Calculated properties

## Sr2ScZrO6 [P21/c], neutral Zr vacancy, 40-atom cell
AM05 results
near-Fermi-level density of states (DOS, window half-width ≈ 0.4 eV): 1.003 states/eV per atom